DFT results

r2SCAN+rVV10 run on InLaBa2Se5 (Cmc21) finished: volume per atom = 30.9 Å3/atom
hybrid DFT (HSE06) run on CrBaTeO6 (C2) finished: maximum local magnetic moment = 1.67 μB, spontaneous magnetization = 0.00 T, energy change from FM to the most stable non-FM ordering = -3 meV per magnetic atom
r2SCAN+rVV10 run on PdTe (palladium monotelluride) (R-3m) finished: heat of formation = -0.30 eV per atom; vs observed: PdTe (P63/mmc): formation enthalpy -39 kJ/mol, or -0.2 eV/atom (298 K)
DFT (r2SCAN) run on GaMg2BaSi(103) (I4mm) finished: r²SCAN adsorption energy E_ads of molecularly adsorbed H2 = -0.08 eV
DFT (r2SCAN) run on MoLuO4 (C2/c) finished: energy to create one oxygen vacancy on a crystal facet = 5.09 eV
DFT (r2SCAN) run on Ir2Ni8Ge(51-1) (C2/m) finished: surface energy γ = 1.98 J m⁻²
r2SCAN+rVV10 run on Be2MgTe3(101) (Cc) finished: surface energy γ = 0.48 J m⁻²
DFT (r2SCAN) run on chalcopyrite magnesium silicon arsenide finished: mass density = 3.60 g/cc, E_hull (compound itself excluded from the hull) = -21 meV/atom, E_coh per atom = 3.45 eV per atom
the study of adsorption in HSE06+D4 (starting from r2SCAN's structures) run on InLaO(001) (P4/nmm), slab: large finished: adsorption energy E_ads of CO calculated using HSE06 with the D4 dispersion correction = -1.65 eV
DFT (r2SCAN) run on zircon-type lutetium phosphate finished: mass density = 6.52 g/cc, E_hull (compound itself excluded from the hull) = -177 meV/atom, E_coh per atom = 6.44 eV per atom; vs observed: density 6.5 g/cm³ (single crystal, Ce-activated)
DFT (r2SCAN) run on GdLi3Sb2(01-13) (P-3m1) finished: surface energy γ = 0.62 J m⁻²
DFT (PBEsol) run on In2CuCa(130) (Cmcm) finished: vacuum work function = 3.63 eV
DFT (r2SCAN) run on Y3BiS6 (P21) finished: mass density = 4.61 g/cc, E_hull (compound itself excluded from the hull) = 24 meV/atom, E_coh per atom = 5.13 eV per atom
HSE06 with spin-orbit coupling where it matters, at 300 K run on BaZnO2 (barium zincate) (P3121), carriers: holes finished: m*_DOS,h (HSE06) = 4.88 m_e
r2SCAN+rVV10 run on Bi2Ag2Ca (Cmcm) finished: G = 19 GPa, E = 49 GPa
DFT (r2SCAN) run on Rh2Sc3Y2(20-1) (C2/m) finished: surface energy γ = 1.12 J m⁻²
DFT (r2SCAN) run on Sn2PdK (Cmcm) finished: volume per atom = 27.4 Å3/atom
r2SCAN+U run on MnCoMg30O32 (P4/mmm) finished: bulk modulus = 167 GPa
r2SCAN+rVV10 run on defect chalcopyrite magnesium gallium selenide finished: volume per atom = 25.1 Å3/atom
r2SCAN+rVV10 run on SnIn6Mg2 (Fmmm) finished: net spin moment = 0.00 μ_B/atom
r2SCAN+rVV10 run on ε-SnCu3 (Pmmn) finished: mass density = 9.29 g/cc, E_hull (compound itself excluded from the hull) = 19 meV/atom, E_coh per atom = 3.95 eV per atom, DOS at the Fermi level = 0.24 per eV per atom; vs observed: density 8.9 g/cm³ (orthorhombic Cu3Ti type)
DFT (r2SCAN) run on titanium tin carbide MAX phase (P63/mmc), face: (0 0 1) finished: surface energy γ of the (001) face with its energetically favored termination = 1.30 J m⁻², (001) work function for the energetically most favorable termination = 5.04 eV
r2SCAN+rVV10 run on TiNiSi-type LaPtSn (Pnma), (101) surface finished: vacuum work function = 2.88 eV
r2SCAN+rVV10 run on TlKGeTe5 (I4/mcm) finished: mass density = 6.04 g/cc, E_hull (compound itself excluded from the hull) = 15 meV/atom, E_coh per atom = 2.85 eV per atom
r2SCAN+rVV10 run on BaB2Se6(001) (Cmce) finished: surface energy γ = 0.15 J m⁻²
r2SCAN+D4 run on Y4N3(0001) (R-3m) finished: surface energy γ = 1.38 J m⁻²
DFT (r2SCAN) run on In2SiSe(110) (I-42d) finished: surface energy γ = 0.56 J m⁻²
r2SCAN+rVV10 run on Co2CaSi2 (I4/mmm) finished: heat of formation = -0.56 eV per atom
DFT (r2SCAN) run on cubic zirconium(IV) nitride, interstitial H (remark: in a cell of 28 atoms, may include the filling of a band) finished: H–host binding energy for a single guest atom = -1.69 eV
DFT (r2SCAN) run on NbHfN3(100) (Pnma) finished: IP = 5.71 eV
r2SCAN+rVV10 run on CsHf2As3O12 (R-3c) finished: heat of formation = -2.35 eV per atom
DFT (r2SCAN) run on WBi14O24 (P1) finished: mass density = 8.70 g/cc, E_hull (compound itself excluded from the hull) = 5 meV/atom, E_coh per atom = 4.18 eV per atom